## dilanthanum triselenide (space group R-3c, rhombohedral)
r2SCAN+rVV10 results
average volume per atom: 33 Å³/atom

## RaMn2O(PO4)2 (space group C2, monoclinic)
r2SCAN+U results
effective density of states at the valence band edge at 300 K: 6.7e+20 per cm³
valence-band separation Ev1 − Ev2 within the VBM spin channel: 0.11 eV
energy offset to the valence-band maximum of the other spin channel: 0.68 eV

## Cu3OF5 (space group P-1, triclinic)
r2SCAN results
Bader partial charge averaged over Cu sites: 1.47 e
Bader partial charge averaged over O sites: -0.93 e
Bader partial charge averaged over F sites: -0.69 e

## SrNbRuAs2 (space group I-4m2, tetragonal)
r2SCAN results
imaginary part of the interband dielectric function at 0.5 eV: 25
imaginary part of the interband dielectric function at 0.75 eV: 23
imaginary part of the interband dielectric function at 1 eV: 20
imaginary part of the interband dielectric function at 1.25 eV: 20
imaginary part of the interband dielectric function at 1.5 eV: 13
imaginary part of the interband dielectric function at 2 eV: 15

## Hf2Co2Ni (space group Immm, orthorhombic)
r2SCAN results
total magnetic moment per atom: 0.0 Bohr magnetons per atom

## CuH8C10O4F6 (space group P-1, triclinic)
HSE06 results
computed Eg: 3.9 eV

## Eu3TaO6 (space group R-3, rhombohedral), Mössbauer signal from 151Eu nuclei
r2SCAN results
Eu IS vs. EuF3: -7.4 mm/s

## Cs2PbI4 (space group C2/m)
r2SCAN+rVV10 results
Bader volume averaged over Cs sites: 40.5 Å³
Bader volume averaged over Pb sites: 27.0 Å³
Bader volume averaged over I sites: 53.9 Å³